Crystal & Space group & Theory & Relaxed volume (MLIP only) [Å3/atom] & Formation energy E$_{f}$ from a purely MLIP-based relaxation [eV atom⁻¹] & Distance to the convex hull for the structure optimised solely with a machine-learnt potential [meV atom⁻¹] \\
\hline
Ba$_{2}$CaSi & P4/nmm & a learned potential, which relaxed it where DFT didn't & 40.23 & -0.321 & 44 \\
ScTaS$_{4}$ & P2/c & a learned potential, which relaxed it where DFT didn't & 20.93 & -1.502 & 27 \\
SrCuBeP$_{2}$ & I-4m2 & a learned potential, which relaxed it where DFT didn't & 17.08 & -0.638 & 104 \\
Li4Ba3Ge4 & Immm & a learned potential, which relaxed it where DFT didn't & 25.41 & -0.443 & 88 \\
NaAuAl & Cmcm & a learned potential, which relaxed it where DFT didn't & 20.87 & -0.264 & 48 \\
LiNbAl$_{2}$ & I4/mmm & a learned potential, which relaxed it where DFT didn't & 15.78 & -0.065 & 255 \\
Li$_{4}$Ca$_{3}$Ge$_{4}$ & Immm & a learned potential, which relaxed it where DFT didn't & 21.17 & -0.383 & 150 \\
TaRhZn & P4/mmm & a learned potential, which relaxed it where DFT didn't & 15.09 & -0.332 & 129 \\
K$_{2}$Nb$_{2}$P$_{2}$H & I4/mmm & a learned potential, which relaxed it where DFT didn't & 19.87 & -0.483 & 227 \\
SrPt$_{2}$B$_{2}$C & I4/mmm & a learned potential, which relaxed it where DFT didn't & 13.25 & -0.481 & 46 \\
TaBeZn & Imma & a learned potential, which relaxed it where DFT didn't & 13.06 & -0.127 & 49 \\
AgSn4Sb4P & R3m & a learned potential, which relaxed it where DFT didn't & 25.55 & 0.054 & 90 \\